Computed values

Q: What does optB88-vdW//rev-vdW-DF2 give for H scission step SiH₃OC(CH₃)(CHC(CH₃)(O))* → SiH₂OC(CH₃)(CHC(CH₃)(O))* + H* on the Co/Si termination of CoSi₂(110) (remark: the same calculation in rev-vdW-DF2 missed its lab check; it probably has a faster way to split)?
A: The apparent activation energy relative to the gas-phase reactant is -1.59 eV.

Task: estimate the transition-state theory on ωB97M-V//r2SCAN+rVV10 result for the reaction AsH3(g) → AsH2* + H* (dissociative adsorption; AsH2 goes to the Ga atom and H to the As atom) at two bonded surface atoms (bare Ga and bare As) on clean (110) surface of GaAs (1.35 nm² cell) (remark: r2SCAN+rVV10 missed its lab check on barriers).
Answer: log₁₀ of the rate of crossing the barrier from the gas, per free site, in s⁻¹, at p = 1 Torr and T = 400 °C -4.0, log₁₀ of the rate of crossing the barrier from the gas, per free site, in s⁻¹, at p = 1 Torr and T = 550 °C -2.7, log₁₀ of the rate of crossing the barrier from the gas, per free site, in s⁻¹, at p = 1 Torr and T = 700 °C -1.8, base-10 logarithm of the rate constant (s⁻¹) at 400 °C, with the adsorbed state as the initial state 1.7, base-10 logarithm of the rate constant (s⁻¹) at 550 °C, with the adsorbed state as the initial state 3.6 and base-10 logarithm of the rate constant (s⁻¹) at 700 °C, with the adsorbed state as the initial state 5.0

Q: What does HSE06 on r2SCAN+rVV10 geometries give for monoclinic (P21/c) ZrO2 with Ce on 6.25% of the cation sites (clamped to the polar phase's (001) plane at -1% biaxial strain, in its own lowest orientation, one quasi-random Zr30Ce2O64 cell) (remark: not checked against measurements)?
A: The highest occupied level relative to that of the polar Pca2_1 film, aligned at the anions is -0.11 eV and the CBM relative to the polar Pca21 film's CBM, anion-aligned is 0.10 eV.

Q: What does transition-state theory on r2SCAN+rVV10 give for ethanethiol adsorbed on clean Ru(0001) (1.01 nm² cell)?
A: The Arrhenius activation energy of molecular desorption at 250 °C is 1.85 eV, the log10(A_des / s⁻¹) for molecular desorption at 250 °C is 17.4, the log10(k_des/s⁻¹) for molecular desorption at 150 °C is -4.7, the log10(k_des/s⁻¹) for molecular desorption at 250 °C is -0.4, the log10(k_des/s⁻¹) for molecular desorption at 350 °C is 2.4 and the log10(k_des/s⁻¹) for molecular desorption at 450 °C is 4.4.